With rev-vdW-DF2//r²SCAN+rVV10, we obtain for the removal of one surface atom as H2O(g) on InGaZnO4 (amorphous, initially clean) + 12.0 H(ads) per nm² (1.16 nm^2 surface supercell) (remark: not checked against measurements; a rebuilt layer, which a real surface needn't reach; an upper bound; one patch of a glass that a learned potential made) an energy cost of removal at the easiest site found, with any ligands abstracted from the surface of 1.23 eV.
With rev-vdW-DF2//r²SCAN+rVV10, we obtain for the removal of one surface atom as H2O(g) on amorphous HfO2 with 6.7 OH per nm², after adsorbing 0.8 HF per nm² (1.20 nm² cell) (remark: not checked against measurements; a rebuilt layer, which a real surface needn't reach; an upper bound; one patch of a glass that a learned potential made) an energy cost of removal at the easiest site found, with any ligands abstracted from the surface of 0.81 eV.
Calculations on the removal of one surface atom as AlCl(g) on Al(110) slab, initially bare, with Cl surface coverage of 13.3 atoms per square nanometre (0.90 nm^2 surface supercell) with rev-vdW-DF2//r²SCAN+rVV10 (remark: not checked against measurements; a rebuilt layer, which a real surface needn't reach; an upper bound) yield an energy cost of removal at the easiest site found, with any ligands abstracted from the surface of 2.23 eV.
With rev-vdW-DF2//r²SCAN+rVV10, we obtain for the removal of one surface atom as SiF4(g) on α-cristobalite SiO2(101) (initially 4.9 F/nm²) after 1.8 (O → 2 F) exchanges per nm² (1.63 nm^2 surface supercell) (remark: not checked against measurements; an upper bound) an energy cost of removal at the easiest site found, with any ligands abstracted from the surface of 2.39 eV.
With RPBE//r²SCAN+rVV10, we obtain for the removal of one surface atom as AlF3(g) on fluorinated α-Al2O3(0001) [15.3 bridging F nm⁻², 1.5 O nm⁻² → 2 F each] (1.37 nm^2 surface supercell) (remark: not checked against measurements; a rebuilt layer, which a real surface needn't reach; an upper bound) an energy cost of removal at the easiest site found, with any ligands abstracted from the surface of 1.90 eV.
Calculations on the removal of one surface atom as SiF4(g) on clean p(2×2)-reconstructed Si(100) surface with asymmetric (buckled) dimers after uptake of 5.1 HF/nm² (1.18 nm^2 surface supercell) with rev-vdW-DF2//r²SCAN+rVV10 (remark: not checked against measurements; a rebuilt layer, which a real surface needn't reach; an upper bound) yield an energy cost of removal at the easiest site found, with any ligands abstracted from the surface of 2.18 eV.
With r²SCAN+rVV10, we obtain for the removal of one surface atom as Ru(g) on Ru(0001) slab, initially bare, with O surface coverage of 15.9 atoms per square nanometre (0.76 nm^2 surface supercell) (remark: not checked against measurements; an upper bound) an energy cost of removal at the easiest site found, with any ligands abstracted from the surface of 8.68 eV.
With rev-vdW-DF2//r²SCAN+rVV10, we obtain for the removal of one surface atom as CH2(g) on H/diamond(100), coverage 7.9 H nm⁻², adsorbed on the clean 2×1 reconstruction with symmetric dimers (1.01 nm^2 surface supercell) (remark: not checked against measurements; an upper bound; r2SCAN+rVV10's magnetism here may be an artefact) an energy cost of removal at the easiest site found, with any ligands abstracted from the surface of 10.31 eV.
Calculations on the removal of one surface atom as SiI4(g) on Si0.5Ge0.5(100)(2×1) with one H per dimer atom, after H-to-I exchange of 6.5 H/nm² (1.23 nm^2 surface supercell) with rev-vdW-DF2//r²SCAN+rVV10 (remark: not checked against measurements; an upper bound; one random arrangement of the alloy) yield an energy cost of removal at the easiest site found, with any ligands abstracted from the surface of 3.59 eV.
Calculations on the removal of one surface atom as H2O(g) on hydroxylated anatase TiO2(001) (4.7 nm⁻² terminal OH) with 4.7 nm⁻² adsorbed HCl (1.28 nm^2 surface supercell) with RPBE//r²SCAN+rVV10 (remark: not checked against measurements; an upper bound) yield an energy cost of removal at the easiest site found, with any ligands abstracted from the surface of 0.62 eV.
With rev-vdW-DF2//r²SCAN+rVV10, we obtain for the removal of one surface atom as Ni(g) on clean NiAl(110) surface after uptake of 26.0 O atoms/nm² (0.92 nm^2 surface supercell) (remark: not checked against measurements; a rebuilt layer, which a real surface needn't reach; an upper bound) an energy cost of removal at the easiest site found, with any ligands abstracted from the surface of 5.98 eV.
Calculations on the removal of one surface atom as PtI2(g) on Pt(111) slab, initially bare, with I surface coverage of 7.5 atoms per square nanometre (0.80 nm^2 surface supercell) with rev-vdW-DF2//r²SCAN+rVV10 (remark: not checked against measurements; a rebuilt layer, which a real surface needn't reach; an upper bound) yield an energy cost of removal at the easiest site found, with any ligands abstracted from the surface of 3.25 eV.
With HSE06//r²SCAN+rVV10, we obtain for the removal of one surface atom as AlCl3(g) on AlN(10-10), with one OH on each top Al and one H on each top N, after replacing 6.5 OH per nm² by Cl (0.93 nm² cell) (remark: not checked against measurements; an upper bound; the starting surface has a lower form) an energy cost of removal at the easiest site found, with any ligands abstracted from the surface of 5.60 eV.
Calculations on the removal of one surface atom as GeBr2(g) on Br-covered Ge(100) at 12.5 Br atoms/nm², starting from the clean p(2×2) buckled-dimer surface (1.28 nm^2 surface supercell) with rev-vdW-DF2//r²SCAN+rVV10 (remark: not checked against measurements; a rebuilt layer, which a real surface needn't reach; an upper bound) yield an energy cost of removal at the easiest site found, with any ligands abstracted from the surface of 1.46 eV.
With r²SCAN+rVV10, we obtain for the removal of one surface atom as MgF2(g) on fluorinated (111) face of MgO with 13.1 bridging fluorine atoms per square nanometer, after exchange of 6.6 oxygen atoms per square nanometer for 2 F each (0.92 nm^2 surface supercell) (remark: not checked against measurements; a rebuilt layer, which a real surface needn't reach; an upper bound) an energy cost of removal at the easiest site found, with any ligands abstracted from the surface of 4.81 eV.
Calculations on the removal of one surface atom as Ag(g) on Ag(111) slab, initially bare, with I surface coverage of 3.5 atoms per square nanometre (0.86 nm^2 surface supercell) with rev-vdW-DF2//r²SCAN+rVV10 (remark: not checked against measurements; an upper bound) yield an energy cost of removal at the easiest site found, with any ligands abstracted from the surface of 3.13 eV.